Relaxed structures from a DFT study of the etch step (*N)2(*NH)SiBr + HF(g) + H2O(g) → (*N)2(*NH)SiF + HBr(g) + H2O(g) (HF replacing Br, with H2O as the proton's relay) on β-Si3N4(0001) with 6.0 NH2 and 6.0 NH per nm²

They can include metastable forms, forms that only their symmetry keeps from distorting, and reference structures, such as a clean host or a free molecule. Many lattices were held, and may come from another functional. Learned potentials proposed many of the starting structures, and made any amorphous part.

A slab (1 Br, 1 F, 46 H, 68 N, 1 O and 45 Si atoms), relaxed in r2SCAN+rVV10 with the first 60 atoms held:
162
Lattice="13.1581 0 0 -6.5791 11.3953 0 0 0 25" pbc="T T F"
H 10.907 0.976 6
H 6.859 1.361 6
H 1.971 1.461 6
H 4.328 4.775 6
H 0.28 5.159 6
H 8.55 5.26 6
H -2.251 8.573 6
H 6.859 8.958 6
H 1.971 9.058 6
H 4.546 1.866 6.36
H -0.657 2.727 6.36
H 9.269 3.005 6.359
H -2.033 5.664 6.36
H 5.922 6.525 6.36
H 2.689 6.803 6.359
H 4.546 9.463 6.36
H -0.657 10.323 6.36
H -3.89 10.602 6.359
N 8.772 0 7.197
Si 10.487 0.212 7.197
Si 7.731 1.379 7.197
Si 1.52 2.207 7.197
N -0.203 2.392 7.197
N 4.609 2.426 7.197
N 8.752 2.779 7.197
N 2.193 3.798 7.197
Si 3.908 4.011 7.197
Si 1.152 5.177 7.197
Si 8.099 6.006 7.197
N -1.97 6.225 7.197
N 6.376 6.191 7.197
N 2.173 6.577 7.197
N -4.386 7.597 7.197
Si -2.672 7.809 7.197
Si 7.731 8.975 7.197
Si 1.52 9.804 7.197
N -0.203 9.989 7.197
N 4.609 10.023 7.197
N -4.406 10.375 7.197
N 4.386 0 8.649
N 10.985 1.02 8.649
N 1.97 1.372 8.649
N 6.783 1.406 8.649
Si 5.059 1.591 8.649
Si -1.152 2.42 8.649
Si 9.251 3.586 8.649
N -2.193 3.799 8.649
N 4.406 4.818 8.649
N 0.203 5.205 8.649
N 8.549 5.171 8.649
Si -1.52 5.389 8.649
Si 5.427 6.218 8.649
Si 2.672 7.384 8.649
N 4.386 7.597 8.649
N -2.173 8.617 8.649
N 1.97 8.969 8.649
N 6.782 9.003 8.649
Si 5.059 9.188 8.649
Si -1.152 10.017 8.649
Si -3.908 11.183 8.649
Si 10.493 0.2 10.101
Si 7.741 1.388 10.101
Si 1.508 2.212 10.096
N -0.218 2.383 10.097
N 4.618 2.414 10.097
N 8.763 2.789 10.092
N 2.192 3.798 10.123
Si 3.914 4.002 10.105
Si 1.157 5.189 10.101
Si 8.087 6.006 10.102
N -1.962 6.211 10.094
N 6.36 6.194 10.099
N 2.178 6.591 10.093
N -4.385 7.6 10.125
Si -2.662 7.796 10.105
Si 7.74 8.985 10.09
Si 1.505 9.804 10.102
N -0.219 9.987 10.095
N 4.616 10.008 10.094
N -4.404 10.394 10.093
N 2.195 11.394 10.128
N 8.547 5.179 11.546
N 6.786 9.013 11.546
Si 5.061 9.174 11.549
Si -3.897 11.196 11.548
N 4.394 0.002 11.643
N 10.998 0.99 11.561
N 1.962 1.376 11.563
N 6.802 1.409 11.554
Si 5.086 1.589 11.555
Si -1.169 2.403 11.555
Si 9.247 3.604 11.553
N -2.19 3.794 11.646
N 4.402 4.805 11.559
N 0.213 5.215 11.551
Si -1.506 5.386 11.559
Si 5.419 6.202 11.567
Si 2.66 7.398 11.556
N 4.38 7.592 11.647
N -2.167 8.596 11.558
N 1.953 8.976 11.556
Si -1.162 9.998 11.559
N -0.161 2.412 12.942
N 4.581 2.466 12.931
N 8.751 2.722 12.927
N 6.433 6.196 12.931
N -2 6.252 12.943
N 2.159 6.532 12.94
Si 7.778 8.941 12.946
N -0.165 10 12.946
N -4.388 10.309 12.91
Si 10.474 0.224 13.026
Si 7.728 1.362 13.02
Si 1.524 2.252 12.978
Si 3.912 4.035 13.036
Si 1.135 5.169 13.017
Si 8.122 5.982 13.029
Si -2.671 7.82 13.033
Si 1.528 9.8 13.023
N 4.56 10.028 12.954
N 2.198 3.808 13.134
N 8.773 7.582 13.149
N 2.192 11.387 13.178
H 9.48 2.726 13.639
H -0.499 3.089 13.63
H -2.428 5.623 13.627
H 2.916 6.481 13.624
H 4.042 9.4 13.579
H -3.674 10.307 13.639
H -0.528 10.642 13.65
H 4.381 1.853 13.715
H 6.035 6.551 13.803
H 5.98 9.755 14.196
N 10.926 1.109 14.432
N 6.74 1.305 14.438
N 0.154 5.05 14.425
N 8.728 5.185 14.422
N 2.118 8.977 14.419
N 6.784 9.153 14.444
N 4.265 4.899 14.469
N -2.306 8.708 14.46
H 11.904 1.308 14.593
H 8.366 4.265 14.63
H -0.521 5.775 14.622
H 1.818 8.026 14.58
H 6.189 2.125 14.657
H -1.341 8.883 14.696
H 5.157 5.246 14.792
H 6.428 8.223 14.936
Br 2.017 1.284 14.996
H 7.363 9.636 15.132
H 3.649 4.712 15.248
H 8.731 5.779 15.249
H 10.463 0.827 15.285
H 7.228 0.983 15.264
H 0.619 4.721 15.26
H -2.851 8.405 15.263
H 2.128 9.517 15.273
F 6.151 7.031 15.586
H 7.578 7.258 16.25
O 8.515 7.492 16.503
H 8.54 7.418 17.461

A slab (1 Br, 43 H, 68 N and 45 Si atoms), relaxed in r2SCAN+rVV10 with the first 60 atoms held:
157
Lattice="13.1581 0 0 -6.5791 11.3953 0 0 0 25" pbc="T T F"
H 10.907 0.976 6
H 6.859 1.361 6
H 1.971 1.461 6
H 4.328 4.775 6
H 0.28 5.159 6
H 8.55 5.26 6
H -2.251 8.573 6
H 6.859 8.958 6
H 1.971 9.058 6
H 4.546 1.866 6.36
H -0.657 2.727 6.36
H 9.269 3.005 6.359
H -2.033 5.664 6.36
H 5.922 6.525 6.36
H 2.689 6.803 6.359
H 4.546 9.463 6.36
H -0.657 10.323 6.36
H -3.89 10.602 6.359
N 8.772 0 7.197
Si 10.487 0.212 7.197
Si 7.731 1.379 7.197
Si 1.52 2.207 7.197
N -0.203 2.392 7.197
N 4.609 2.426 7.197
N 8.752 2.779 7.197
N 2.193 3.798 7.197
Si 3.908 4.011 7.197
Si 1.152 5.177 7.197
Si 8.099 6.006 7.197
N -1.97 6.225 7.197
N 6.376 6.191 7.197
N 2.173 6.577 7.197
N -4.386 7.597 7.197
Si -2.672 7.809 7.197
Si 7.731 8.975 7.197
Si 1.52 9.804 7.197
N -0.203 9.989 7.197
N 4.609 10.023 7.197
N -4.406 10.375 7.197
N 4.386 0 8.649
N 10.985 1.02 8.649
N 1.97 1.372 8.649
N 6.783 1.406 8.649
Si 5.059 1.591 8.649
Si -1.152 2.42 8.649
Si 9.251 3.586 8.649
N -2.193 3.799 8.649
N 4.406 4.818 8.649
N 0.203 5.205 8.649
N 8.549 5.171 8.649
Si -1.52 5.389 8.649
Si 5.427 6.218 8.649
Si 2.672 7.384 8.649
N 4.386 7.597 8.649
N -2.173 8.617 8.649
N 1.97 8.969 8.649
N 6.782 9.003 8.649
Si 5.059 9.188 8.649
Si -1.152 10.017 8.649
Si -3.908 11.183 8.649
N 8.772 -0.001 10.129
Si 10.493 0.198 10.101
Si 7.74 1.389 10.101
Si 1.508 2.211 10.097
N -0.218 2.387 10.097
N 4.615 2.413 10.095
N 8.76 2.792 10.094
N 2.192 3.8 10.126
Si 3.914 4.001 10.1
Si 1.158 5.192 10.101
Si 8.086 6.007 10.102
N -1.964 6.211 10.093
N 6.361 6.189 10.094
N 2.181 6.592 10.095
N -4.385 7.597 10.129
Si -2.665 7.797 10.102
Si 7.737 8.985 10.102
Si 1.505 9.805 10.102
N -0.22 9.989 10.094
N 4.618 10.01 10.094
N -4.404 10.393 10.093
N 4.387 0 11.646
N 10.987 1.001 11.556
N 1.961 1.378 11.564
N 6.797 1.416 11.555
Si 5.078 1.584 11.552
Si -1.172 2.405 11.552
Si 9.244 3.603 11.555
N -2.193 3.798 11.647
N 4.41 4.804 11.552
N 0.212 5.221 11.552
N 8.53 5.175 11.555
Si -1.507 5.389 11.557
Si 5.418 6.209 11.556
Si 2.667 7.404 11.556
N 4.385 7.596 11.646
N -2.168 8.599 11.555
N 1.952 8.975 11.555
N 6.792 9.004 11.551
Si 5.076 9.183 11.555
Si -1.164 10.002 11.557
Si -3.909 11.188 11.556
N -0.165 2.417 12.941
N 4.566 2.46 12.928
N 8.753 2.726 12.936
N 6.418 6.212 12.941
N -2.014 6.256 12.937
N 2.167 6.532 12.939
N -0.157 10.014 12.936
N 4.564 10.05 12.934
N -4.415 10.312 12.916
Si 10.477 0.224 13.023
Si 7.725 1.363 13.018
Si 1.518 2.252 12.978
Si 3.902 4.032 13.015
Si 1.136 5.175 13.016
Si 8.114 6.005 13.021
Si -2.686 7.829 13.023
Si 7.719 8.957 13.017
Si 1.537 9.805 13.021
N 2.194 3.812 13.137
N 8.771 0 13.183
N 8.769 7.593 13.179
H 9.51 2.683 13.62
H -0.508 3.084 13.634
H -2.426 5.624 13.625
H 2.917 6.49 13.63
H 6.082 6.897 13.621
H 4.174 9.417 13.632
H -0.513 10.67 13.631
H 4.323 1.839 13.693
H -3.744 10.368 13.678
N 10.918 1.126 14.429
N 6.73 1.309 14.433
N 4.319 4.913 14.434
N 0.15 5.066 14.424
N 8.677 5.173 14.426
N -2.242 8.72 14.431
N 6.718 8.883 14.424
N 2.096 8.977 14.429
H 11.902 1.288 14.597
H 6.144 2.11 14.625
H 8.367 4.221 14.565
H 5.294 5.137 14.58
H -0.516 5.802 14.609
H 1.78 8.029 14.577
H -1.261 8.901 14.592
H 6.099 9.671 14.571
Br 2.019 1.303 15.003
H 10.454 0.822 15.275
H 7.221 1.019 15.268
H 3.878 4.578 15.282
H 0.622 4.755 15.262
H 8.622 5.711 15.281
H -2.715 8.441 15.28
H 7.24 8.684 15.269
H 2.061 9.518 15.282

A slab (1 Br, 1 F, 46 H, 68 N, 1 O and 45 Si atoms), relaxed in r2SCAN+rVV10 with the first 60 atoms held:
162
Lattice="13.1581 0 0 -6.5791 11.3953 0 0 0 25" pbc="T T F"
H 10.907 0.976 6
H 6.859 1.361 6
H 1.971 1.461 6
H 4.328 4.775 6
H 0.28 5.159 6
H 8.55 5.26 6
H -2.251 8.573 6
H 6.859 8.958 6
H 1.971 9.058 6
H 4.546 1.866 6.36
H -0.657 2.727 6.36
H 9.269 3.005 6.359
H -2.033 5.664 6.36
H 5.922 6.525 6.36
H 2.689 6.803 6.359
H 4.546 9.463 6.36
H -0.657 10.323 6.36
H -3.89 10.602 6.359
N 8.772 0 7.197
Si 10.487 0.212 7.197
Si 7.731 1.379 7.197
Si 1.52 2.207 7.197
N -0.203 2.392 7.197
N 4.609 2.426 7.197
N 8.752 2.779 7.197
N 2.193 3.798 7.197
Si 3.908 4.011 7.197
Si 1.152 5.177 7.197
Si 8.099 6.006 7.197
N -1.97 6.225 7.197
N 6.376 6.191 7.197
N 2.173 6.577 7.197
N -4.386 7.597 7.197
Si -2.672 7.809 7.197
Si 7.731 8.975 7.197
Si 1.52 9.804 7.197
N -0.203 9.989 7.197
N 4.609 10.023 7.197
N -4.406 10.375 7.197
N 4.386 0 8.649
N 10.985 1.02 8.649
N 1.97 1.372 8.649
N 6.783 1.406 8.649
Si 5.059 1.591 8.649
Si -1.152 2.42 8.649
Si 9.251 3.586 8.649
N -2.193 3.799 8.649
N 4.406 4.818 8.649
N 0.203 5.205 8.649
N 8.549 5.171 8.649
Si -1.52 5.389 8.649
Si 5.427 6.218 8.649
Si 2.672 7.384 8.649
N 4.386 7.597 8.649
N -2.173 8.617 8.649
N 1.97 8.969 8.649
N 6.782 9.003 8.649
Si 5.059 9.188 8.649
Si -1.152 10.017 8.649
Si -3.908 11.183 8.649
N 8.776 0.001 10.128
Si 10.495 0.2 10.103
Si 7.742 1.391 10.1
Si 1.508 2.213 10.097
N -0.218 2.384 10.097
N 4.617 2.415 10.092
N 8.764 2.792 10.094
N 2.191 3.799 10.118
Si 3.913 4.003 10.108
Si 1.157 5.189 10.103
Si 8.085 6.006 10.104
N -1.962 6.209 10.095
N 6.359 6.194 10.1
N 2.175 6.593 10.097
N -4.387 7.601 10.131
Si -2.662 7.794 10.103
Si 7.738 8.987 10.094
Si 1.507 9.807 10.099
N -0.216 9.987 10.091
N 4.616 10.008 10.095
N -4.406 10.394 10.091
Si 5.084 1.585 11.544
Si 5.064 9.173 11.549
Si -1.169 10.002 11.546
Si -3.901 11.201 11.543
N 4.391 0.001 11.622
N 11.003 0.987 11.564
N 1.958 1.379 11.563
N 6.804 1.415 11.554
Si -1.164 2.403 11.557
Si 9.25 3.608 11.553
N -2.188 3.794 11.644
N 4.399 4.799 11.562
N 0.217 5.221 11.556
N 8.547 5.183 11.554
Si -1.502 5.384 11.56
Si 5.409 6.198 11.564
Si 2.659 7.401 11.558
N 4.376 7.594 11.642
N -2.16 8.591 11.556
N 1.953 8.982 11.559
N 6.788 9.021 11.554
N -0.158 2.422 12.942
N 4.573 2.446 12.915
N 8.763 2.727 12.931
N -2.01 6.244 12.944
N 6.432 6.239 12.916
N 2.154 6.547 12.949
N -0.174 10.031 12.932
N -4.374 10.307 12.903
Si 10.476 0.225 13.03
Si 7.727 1.374 13.021
Si 1.529 2.258 12.985
Si 1.141 5.173 13.026
Si 8.113 5.998 13.029
Si -2.668 7.819 13.028
Si 7.776 8.951 12.962
Si 1.513 9.822 13.007
N 4.546 10.021 12.956
N 2.201 3.817 13.129
Si 3.918 4.015 13.052
N 8.772 0.001 13.179
N -4.377 7.59 13.172
H 9.51 2.698 13.627
H -0.494 3.097 13.633
H -2.422 5.621 13.641
H 4.036 9.391 13.578
H -3.668 10.326 13.637
H -0.525 10.699 13.618
H 4.385 1.844 13.71
H 2.814 6.637 13.719
H 6.007 6.524 13.799
H 5.957 9.681 14.218
N 10.93 1.112 14.431
N 6.74 1.314 14.438
N 0.165 5.061 14.437
N 8.645 5.183 14.449
N -2.247 8.718 14.438
H 8.351 4.219 14.537
N 4.42 4.669 14.53
N 2.008 8.991 14.453
N 6.808 9.152 14.466
H 11.908 1.316 14.588
H -0.51 5.789 14.625
H 1.554 8.094 14.597
H -1.271 8.927 14.592
H 6.157 2.112 14.654
H 5.394 4.872 14.702
Br 2.008 1.279 14.99
H 6.536 8.158 15.036
H 3.848 5.299 15.082
H 7.345 9.741 15.101
H 10.472 0.833 15.289
H 7.233 1.012 15.268
H 0.66 4.781 15.274
H 8.367 5.701 15.279
H -2.689 8.387 15.286
H 1.873 9.569 15.276
H 3.388 7.937 15.456
F 6.265 7.072 15.609
O 3.64 7.138 15.942
H 4.625 7.131 15.934

A slab (1 Br, 43 H, 68 N and 45 Si atoms), relaxed in r2SCAN+rVV10 with the first 60 atoms held:
157
Lattice="13.1581 0 0 -6.5791 11.3953 0 0 0 25" pbc="T T F"
H 10.907 0.976 6
H 6.859 1.361 6
H 1.971 1.461 6
H 4.328 4.775 6
H 0.28 5.159 6
H 8.55 5.26 6
H -2.251 8.573 6
H 6.859 8.958 6
H 1.971 9.058 6
H 4.546 1.866 6.36
H -0.657 2.727 6.36
H 9.269 3.005 6.359
H -2.033 5.664 6.36
H 5.922 6.525 6.36
H 2.689 6.803 6.359
H 4.546 9.463 6.36
H -0.657 10.323 6.36
H -3.89 10.602 6.359
N 8.772 0 7.197
Si 10.487 0.212 7.197
Si 7.731 1.379 7.197
Si 1.52 2.207 7.197
N -0.203 2.392 7.197
N 4.609 2.426 7.197
N 8.752 2.779 7.197
N 2.193 3.798 7.197
Si 3.908 4.011 7.197
Si 1.152 5.177 7.197
Si 8.099 6.006 7.197
N -1.97 6.225 7.197
N 6.376 6.191 7.197
N 2.173 6.577 7.197
N -4.386 7.597 7.197
Si -2.672 7.809 7.197
Si 7.731 8.975 7.197
Si 1.52 9.804 7.197
N -0.203 9.989 7.197
N 4.609 10.023 7.197
N -4.406 10.375 7.197
N 4.386 0 8.649
N 10.985 1.02 8.649
N 1.97 1.372 8.649
N 6.783 1.406 8.649
Si 5.059 1.591 8.649
Si -1.152 2.42 8.649
Si 9.251 3.586 8.649
N -2.193 3.799 8.649
N 4.406 4.818 8.649
N 0.203 5.205 8.649
N 8.549 5.171 8.649
Si -1.52 5.389 8.649
Si 5.427 6.218 8.649
Si 2.672 7.384 8.649
N 4.386 7.597 8.649
N -2.173 8.617 8.649
N 1.97 8.969 8.649
N 6.782 9.003 8.649
Si 5.059 9.188 8.649
Si -1.152 10.017 8.649
Si -3.908 11.183 8.649
N 8.772 -0.001 10.128
Si 10.492 0.198 10.101
Si 7.74 1.389 10.101
Si 1.508 2.211 10.097
N -0.217 2.387 10.097
N 4.615 2.413 10.095
N 8.76 2.792 10.094
N 2.192 3.8 10.125
Si 3.914 4.001 10.1
Si 1.158 5.192 10.101
Si 8.086 6.007 10.102
N -1.964 6.211 10.093
N 6.361 6.19 10.094
N 2.181 6.591 10.095
N -4.385 7.597 10.129
Si -2.665 7.797 10.102
Si 7.737 8.985 10.102
Si 1.505 9.805 10.102
N -0.22 9.99 10.094
N 4.618 10.01 10.094
N -4.404 10.393 10.093
N 4.387 0.001 11.647
N 10.987 1 11.556
N 1.962 1.379 11.564
N 6.797 1.416 11.554
Si 5.078 1.584 11.552
Si -1.172 2.405 11.552
Si 9.244 3.603 11.555
N -2.193 3.798 11.647
N 4.41 4.804 11.552
N 0.212 5.221 11.551
N 8.53 5.174 11.555
Si -1.508 5.389 11.556
Si 5.418 6.208 11.556
Si 2.667 7.403 11.556
N 4.385 7.596 11.646
N -2.169 8.599 11.555
N 1.952 8.975 11.555
N 6.792 9.004 11.551
Si 5.075 9.183 11.555
Si -1.164 10.002 11.557
Si -3.909 11.188 11.557
N -0.165 2.416 12.94
N 4.57 2.464 12.928
N 8.752 2.726 12.936
N 6.418 6.212 12.942
N -2.014 6.256 12.936
N 2.165 6.534 12.94
N -0.156 10.013 12.936
N 4.565 10.05 12.934
N -4.417 10.313 12.917
Si 10.478 0.224 13.023
Si 7.725 1.362 13.018
Si 1.519 2.252 12.978
Si 3.902 4.034 13.015
Si 1.135 5.176 13.015
Si 8.115 6.005 13.02
Si -2.686 7.829 13.023
Si 7.718 8.957 13.017
Si 1.538 9.805 13.021
N 2.194 3.812 13.136
N 8.771 0 13.182
N 8.768 7.594 13.178
H 9.509 2.683 13.62
H -0.509 3.083 13.633
H -2.424 5.624 13.625
H 2.915 6.492 13.631
H 6.084 6.899 13.621
H 4.175 9.417 13.632
H -0.514 10.666 13.634
H 4.332 1.843 13.696
H -3.746 10.37 13.68
N 10.918 1.127 14.428
N 6.73 1.307 14.433
N 4.315 4.916 14.436
N 0.152 5.066 14.424
N 8.68 5.173 14.425
N -2.242 8.719 14.432
N 6.717 8.881 14.424
N 2.098 8.979 14.43
H 11.903 1.288 14.597
H 6.15 2.111 14.631
H 8.367 4.222 14.565
H 5.288 5.143 14.587
H -0.512 5.802 14.616
H 1.781 8.032 14.583
H -1.261 8.898 14.591
H 6.102 9.67 14.576
Br 2.019 1.306 15.004
H 10.454 0.823 15.275
H 7.219 1.008 15.267
H 3.872 4.58 15.282
H 0.623 4.745 15.26
H 8.626 5.712 15.28
H -2.711 8.434 15.281
H 7.24 8.677 15.267
H 2.065 9.524 15.282

A slab (1 Br, 1 F, 46 H, 68 N, 1 O and 45 Si atoms), relaxed in r2SCAN+rVV10 with the first 60 atoms held:
162
Lattice="13.1581 0 0 -6.5791 11.3953 0 0 0 25" pbc="T T F"
H 10.907 0.976 6
H 6.859 1.361 6
H 1.971 1.461 6
H 4.328 4.775 6
H 0.28 5.159 6
H 8.55 5.26 6
H -2.251 8.573 6
H 6.859 8.958 6
H 1.971 9.058 6
H 4.546 1.866 6.36
H -0.657 2.727 6.36
H 9.269 3.005 6.359
H -2.033 5.664 6.36
H 5.922 6.525 6.36
H 2.689 6.803 6.359
H 4.546 9.463 6.36
H -0.657 10.323 6.36
H -3.89 10.602 6.359
N 8.772 0 7.197
Si 10.487 0.212 7.197
Si 7.731 1.379 7.197
Si 1.52 2.207 7.197
N -0.203 2.392 7.197
N 4.609 2.426 7.197
N 8.752 2.779 7.197
N 2.193 3.798 7.197
Si 3.908 4.011 7.197
Si 1.152 5.177 7.197
Si 8.099 6.006 7.197
N -1.97 6.225 7.197
N 6.376 6.191 7.197
N 2.173 6.577 7.197
N -4.386 7.597 7.197
Si -2.672 7.809 7.197
Si 7.731 8.975 7.197
Si 1.52 9.804 7.197
N -0.203 9.989 7.197
N 4.609 10.023 7.197
N -4.406 10.375 7.197
N 4.386 0 8.649
N 10.985 1.02 8.649
N 1.97 1.372 8.649
N 6.783 1.406 8.649
Si 5.059 1.591 8.649
Si -1.152 2.42 8.649
Si 9.251 3.586 8.649
N -2.193 3.799 8.649
N 4.406 4.818 8.649
N 0.203 5.205 8.649
N 8.549 5.171 8.649
Si -1.52 5.389 8.649
Si 5.427 6.218 8.649
Si 2.672 7.384 8.649
N 4.386 7.597 8.649
N -2.173 8.617 8.649
N 1.97 8.969 8.649
N 6.782 9.003 8.649
Si 5.059 9.188 8.649
Si -1.152 10.017 8.649
Si -3.908 11.183 8.649
N 8.772 0.002 10.124
Si 10.495 0.197 10.103
Si 7.743 1.389 10.088
Si 1.509 2.212 10.098
N -0.217 2.386 10.098
N 4.614 2.412 10.095
N 8.76 2.792 10.095
N 2.195 3.799 10.123
Si 3.914 4.002 10.101
Si 1.16 5.191 10.1
Si 8.086 6.008 10.101
N -1.961 6.213 10.093
N 6.361 6.185 10.094
N 2.184 6.589 10.094
N -4.385 7.596 10.122
Si -2.664 7.799 10.108
Si 7.737 8.981 10.101
Si 1.506 9.804 10.102
N -0.22 9.994 10.1
N 4.619 10.009 10.095
N -4.407 10.392 10.092
N 6.789 1.42 11.546
Si 5.064 1.578 11.548
N 0.217 5.211 11.55
N 1.971 8.979 11.546
N 6.793 8.998 11.548
N 10.988 0.999 11.559
N 1.963 1.382 11.566
Si -1.172 2.404 11.554
Si 9.252 3.612 11.551
N -2.189 3.801 11.645
N 4.421 4.793 11.557
N 8.531 5.174 11.553
Si -1.5 5.394 11.557
Si 5.423 6.204 11.561
Si 2.67 7.403 11.554
N 4.389 7.59 11.648
N -2.179 8.602 11.562
Si 5.078 9.179 11.557
Si -1.165 9.996 11.567
Si -3.917 11.185 11.555
N -2.199 11.393 11.649
Si 7.778 1.343 12.943
N -0.176 2.408 12.95
N 4.574 2.446 12.95
N 8.766 2.725 12.935
N 6.425 6.199 12.945
N -1.992 6.267 12.932
N 2.163 6.532 12.932
N -0.144 10.001 12.925
N 4.579 10.046 12.939
N -4.434 10.32 12.917
Si 10.492 0.216 13.03
Si 1.506 2.247 12.983
Si 3.898 4.032 13.02
Si 1.137 5.175 13.017
Si 8.126 6.008 13.022
Si -2.677 7.831 13.048
Si 7.716 8.951 13.017
Si 1.542 9.784 13.026
N 2.193 3.803 13.135
N 8.771 7.595 13.164
N 2.199 11.384 13.151
H 4.18 1.816 13.647
H 9.543 2.648 13.597
H -0.522 3.069 13.647
H -2.36 5.639 13.646
H 2.887 6.532 13.649
H 6.092 6.887 13.624
H 4.175 9.417 13.636
H -3.789 10.419 13.695
H -0.563 10.325 13.799
H 6.093 2.246 14.322
N 4.32 4.906 14.438
N 0.158 5.067 14.429
N 8.709 5.187 14.421
N 6.724 8.865 14.425
N 2.129 8.997 14.434
N 10.862 1.113 14.454
N 6.802 1.519 14.463
N -2.284 8.631 14.5
H 8.434 4.232 14.593
H 5.286 5.161 14.585
H -0.471 5.83 14.64
H 1.763 8.08 14.644
H 6.097 9.64 14.6
H 11.831 1.275 14.691
H -1.414 9.033 14.812
H 6.332 0.592 14.893
Br 2.029 1.303 15.001
H 7.448 1.791 15.207
H -3.008 8.753 15.189
H 10.328 0.799 15.26
H 3.871 4.592 15.288
H 0.637 4.738 15.258
H 8.754 5.734 15.268
H 7.225 8.615 15.268
H 2.12 9.597 15.255
F -0.576 10.851 15.556
H 0.842 11.07 16.274
O 1.763 11.357 16.524
H 1.804 11.269 17.48

A slab (1 Br, 1 F, 46 H, 68 N, 1 O and 45 Si atoms), relaxed in r2SCAN+rVV10 with the first 60 atoms held:
162
Lattice="13.1581 0 0 -6.5791 11.3953 0 0 0 25" pbc="T T F"
H 10.907 0.976 6
H 6.859 1.361 6
H 1.971 1.461 6
H 4.328 4.775 6
H 0.28 5.159 6
H 8.55 5.26 6
H -2.251 8.573 6
H 6.859 8.958 6
H 1.971 9.058 6
H 4.546 1.866 6.36
H -0.657 2.727 6.36
H 9.269 3.005 6.359
H -2.033 5.664 6.36
H 5.922 6.525 6.36
H 2.689 6.803 6.359
H 4.546 9.463 6.36
H -0.657 10.323 6.36
H -3.89 10.602 6.359
N 8.772 0 7.197
Si 10.487 0.212 7.197
Si 7.731 1.379 7.197
Si 1.52 2.207 7.197
N -0.203 2.392 7.197
N 4.609 2.426 7.197
N 8.752 2.779 7.197
N 2.193 3.798 7.197
Si 3.908 4.011 7.197
Si 1.152 5.177 7.197
Si 8.099 6.006 7.197
N -1.97 6.225 7.197
N 6.376 6.191 7.197
N 2.173 6.577 7.197
N -4.386 7.597 7.197
Si -2.672 7.809 7.197
Si 7.731 8.975 7.197
Si 1.52 9.804 7.197
N -0.203 9.989 7.197
N 4.609 10.023 7.197
N -4.406 10.375 7.197
N 4.386 0 8.649
N 10.985 1.02 8.649
N 1.97 1.372 8.649
N 6.783 1.406 8.649
Si 5.059 1.591 8.649
Si -1.152 2.42 8.649
Si 9.251 3.586 8.649
N -2.193 3.799 8.649
N 4.406 4.818 8.649
N 0.203 5.205 8.649
N 8.549 5.171 8.649
Si -1.52 5.389 8.649
Si 5.427 6.218 8.649
Si 2.672 7.384 8.649
N 4.386 7.597 8.649
N -2.173 8.617 8.649
N 1.97 8.969 8.649
N 6.782 9.003 8.649
Si 5.059 9.188 8.649
Si -1.152 10.017 8.649
Si -3.908 11.183 8.649
N 8.771 -0.001 10.122
Si 10.488 0.197 10.097
Si 7.738 1.387 10.103
Si 1.51 2.211 10.098
N -0.216 2.388 10.097
N 4.618 2.412 10.098
N 8.76 2.792 10.096
N 2.193 3.8 10.124
Si 3.915 3.998 10.1
Si 1.16 5.192 10.099
Si 8.086 6.009 10.1
N -1.964 6.213 10.092
N 6.361 6.185 10.093
N 2.177 6.594 10.096
N -4.385 7.597 10.125
Si -2.665 7.801 10.102
Si 7.738 8.985 10.103
Si 1.504 9.803 10.107
N -0.22 9.99 10.093
N 4.619 10.011 10.093
N -4.405 10.394 10.095
Si -1.173 2.404 11.547
Si 5.078 9.173 11.546
N 4.386 0.002 11.649
N 10.982 1.003 11.552
N 1.963 1.382 11.565
N 6.803 1.419 11.561
Si 5.083 1.585 11.558
Si 9.246 3.603 11.553
N -2.192 3.8 11.647
N 4.407 4.8 11.553
N 0.211 5.213 11.551
N 8.537 5.179 11.557
Si -1.507 5.39 11.55
Si 5.411 6.206 11.551
Si 2.66 7.413 11.558
N 4.381 7.592 11.639
N -2.175 8.605 11.553
N 1.951 8.982 11.561
N 6.794 8.994 11.55
Si -1.161 10.005 11.557
Si -3.91 11.189 11.559
N -0.163 2.411 12.934
N 4.572 2.464 12.933
N 8.747 2.734 12.938
N 6.411 6.214 12.936
N -2.006 6.271 12.925
N 2.165 6.531 12.937
N -0.152 10.008 12.928
N 4.582 10.042 12.921
N -4.429 10.318 12.919
Si 10.478 0.2 13.006
Si 7.73 1.359 13.031
Si 1.522 2.248 12.984
Si 3.901 4.032 13.019
Si 1.139 5.175 13.007
Si 8.106 6.021 13.006
Si -2.685 7.842 13.026
Si 7.707 8.962 13.029
N 2.19 3.811 13.142
Si 1.539 9.802 13.053
N 8.783 0.005 13.166
N 8.769 7.597 13.179
H 2.914 6.489 13.628
H 6.083 6.912 13.608
H 4.351 1.846 13.708
H 9.405 2.867 13.701
H -0.557 2.986 13.673
H -2.322 5.646 13.659
H 4.3 9.428 13.68
H -3.776 10.397 13.695
H -0.529 10.614 13.656
N 4.306 4.923 14.436
N -2.235 8.711 14.438
N 6.728 8.844 14.441
N 11.098 0.841 14.514
H 12.111 0.942 14.457
N 6.758 1.299 14.451
N 0.161 5.135 14.456
N 8.57 5.173 14.47
N 1.975 9.024 14.496
H 8.053 4.308 14.599
H 5.274 5.174 14.584
H -0.319 6.012 14.634
H 1.835 8.037 14.629
H -1.258 8.889 14.626
H 6.17 2.081 14.695
H 6.069 9.562 14.708
H 10.761 1.735 14.875
Br 2.01 1.305 15.001
H -1.465 4.171 15.032
H 10.136 4.329 15.028
H 2.616 9.438 15.164
H 7.209 0.901 15.264
O 10.862 3.707 15.261
H 3.868 4.594 15.287
H 0.732 4.9 15.264
H 8.407 5.77 15.276
H -2.747 8.494 15.281
H 7.231 8.53 15.261
H 4.32 11.128 15.448
F 4.229 10.251 15.982
